[r2SCAN+rVV10] Tm16BiTe26 (C2/m) (remark: 4f moments left out): magnetic moment per atom = 0.00 μB per atom
[r2SCAN+rVV10] HfGe2F8 (C2/m): magnetic moment per atom = 0.00 μB per atom
[r2SCAN+rVV10] CsHf12Sb4Te4 (Cmmm): magnetic moment per atom = 0.00 μB per atom
[r²SCAN] Cs2Sc6Se9 (P-31m): magnetic moment per atom = 0.00 μB per atom
[r2SCAN+rVV10] AgHg2InSe4 (Cm): magnetic moment per atom = 0.00 μB per atom
[r²SCAN] Ra9Sn4O16(O2) (P4/m): magnetic moment per atom = 0.00 μB per atom
[r²SCAN] Ti5TaAlSnO (Pmn21) (remark: the magnetic order is undecided): magnetic moment per atom = 0.08 μB per atom
[r²SCAN] V17Si40 (C2) (remark: the magnetic order is undecided): magnetic moment per atom = 0.03 μB per atom
[r²SCAN] SmZr2N3 (P63mc) (remark: 4f moments left out): magnetic moment per atom = 0.00 μB per atom
[r2SCAN+rVV10] Li2Hg3Cd6SnTe4Se8 (P-4): magnetic moment per atom = 0.00 μB per atom
[r2SCAN+rVV10] CuCd2GaTe4 (I-42m): magnetic moment per atom = 0.00 μB per atom
[r²SCAN] Ag2Ru2O7 (Imma) (remark: the magnetic order is undecided): magnetic moment per atom = 0.11 μB per atom
[r²SCAN] SrRh2P4 (I4/mmm): magnetic moment per atom = 0.00 μB per atom
[r²SCAN] β-WP2: magnetic moment per atom = 0.00 μB per atom
[r2SCAN+rVV10] CsScZr2N4 (P63/mmc): magnetic moment per atom = 0.00 μB per atom
[r²SCAN] Ti4Ge3N8 (R-3m) (remark: the magnetic order is undecided): magnetic moment per atom = 0.02 μB per atom
[r²SCAN] CuHgBe5AlTe8 (P-42m): magnetic moment per atom = 0.00 μB per atom
[r²SCAN] LaYO2 (P4mm): magnetic moment per atom = 0.00 μB per atom
[r²SCAN] Mg5Zn4O9 (C2/m): magnetic moment per atom = 0.00 μB per atom
[r2SCAN+U] Sr8Co15MoO32 (Pm) (remark: the magnetic order is undecided): magnetic moment per atom = 0.00 μB per atom
[r²SCAN] Ru3Pt (P-6m2): magnetic moment per atom = 0.00 μB per atom
[r²SCAN] Ti14Ge3N12 (P-6m2): magnetic moment per atom = 0.00 μB per atom
[r2SCAN+rVV10] InAl2N3 (P63mc): magnetic moment per atom = 0.00 μB per atom
[r²SCAN] Mg4NiO5 (C2/c): magnetic moment per atom = 0.00 μB per atom